- Zn_Ti in a-TiN, averaged over the different sites: r2SCAN (remark: not checked against measurements; a learned potential made the glass; some hops end in hardly any well; only 2 sites gave a value; sites were chosen for an easy hop of the host's atom) barrier to hop into a neighbouring Ti vacancy 0.20 eV, activation energy of the vacancy hop relative to Ti's own (barrier difference less binding) -1.30 eV
- B_Ti in a-TiN, averaged over the different sites: r2SCAN (remark: not checked against measurements; a learned potential made the glass; sites were chosen for an easy hop of the host's atom) barrier to hop into a neighbouring Ti vacancy 1.09 eV